{"compound": "isolated slab with 7 metal-atom layers built from bulk non-polar Pbcn Hf0.5Zr0.5O2 in the (011) orientation", "system": "Miller indices referred to a 4.9 × 5.7 × 5.2 Å cell, alternating Hf and Zr planes, clean surface", "method": "r2SCAN+rVV10", "remark": "not checked against measurements", "surface stress along the 4.95 Å cell edge (tensile positive) [N/m]": -2.47, "tension-positive surface stress at right angles to the cell's 4.95 Å side [N/m]": -0.82, "absolute off-diagonal component of the surface stress tensor, with one axis along the 4.95 Å cell edge [N/m]": 0.15}